{"compound": "In-Zn-O in the amorphous phase (In:Zn at. ratio 5:1)", "system": "O atom (bonded to 4 In at 2.10 to 2.42 Å), defect-free, quenched sample 6", "method": "r2SCAN", "remark": "such values missed their lab check; a learned potential made the glass", "C_Q(¹⁷O) [MHz]": 3.64, "quadrupolar asymmetry": 0.75}
{"compound": "V_N defect in the interface region of HfO2 on GaN(0001)", "system": "1.5 Å into the GaN from interface 1, the Ga face, (0001), of GaN against HfO2", "method": "r2SCAN", "remark": "one site in one model; shallow levels aren't counted; the defect moves or rebonds away from this site; includes a wider rearrangement of the stack", "lowest-energy charge state with the Fermi level at the GaN valence band edge [e]": 3, "equilibrium charge state with EF at the conduction band edge of GaN [e]": 1}
{"compound": "Rh(100) + 13.9 Cl/nm² (adsorbed on the bare surface)", "system": "removal of one surface atom as RhCl3(g), 1.15 nm² cell", "method": "r2SCAN+rVV10", "remark": "not checked against measurements; a rebuilt layer, which a real surface needn't reach; an upper bound; its electronic state is in doubt; r2SCAN+rVV10's magnetism here may be an artefact", "removal energy of the most easily removed site found, with surface species providing any ligands [eV]": 3.34}
{"compound": "sublimation 1/2 Al2(C11H21N3Si2)2(Me)2(s) → AlC12H24N3Si2(g) (C11H21N3Si2 has SMILES C[Si](C)(C)N=c1cccc([N-][Si](C)(C)C)[n-]1)", "system": "molecular crystal, space group P21/c, 4 formula units per primitive cell", "method": "PBE0-D4//rev-vdW-DF2", "remark": "the same calculation in rev-vdW-DF2 missed its lab check on differences between like compounds", "magnitude of the static lattice energy (vibrations neglected) [kJ mol⁻¹]": 337.4, "molar enthalpy of sublimation at T = 298 K, taken as the electronic sublimation energy minus 2RT [kJ mol⁻¹]": 332.4}